First-principles data

formula & space group & functional & remark & result \\
\hline
PdPtS$_{2}$Se$_{2}$ & P-1 & MACE-MPA-0 (machine-learned potential) & doubtful: it relaxed to a cell whose proportions differ from the given one's by over 8% & VRH shear modulus G 15.95 GPa; polycrystalline Young's modulus (Hill) 39.50 GPa; maximum phonon frequency at Γ (simulation cell) 342.8 1/cm; mixing energy relative to PdSeS and PtSeS in the P21/c structure -2.626 meV atom⁻¹; ν$_{VRH}$ 0.238; polycrystalline longitudinal elastic wave velocity v$_{l}$ 2.811 km s⁻¹ \\
LiSc$_{2}$NbO$_{6}$ (lithium scandium niobium oxide) & Pm & SevenNet-0 (machine-learned potential) & - & VRH shear modulus G 26.59 GPa; polycrystalline Young's modulus (Hill) 71.16 GPa; maximum phonon frequency at Γ (simulation cell) 872.4 1/cm; ν$_{VRH}$ 0.338; polycrystalline longitudinal elastic wave velocity v$_{l}$ 5.699 km s⁻¹; transverse sound velocity v$_{t}$ of the polycrystalline aggregate 2.817 km s⁻¹ \\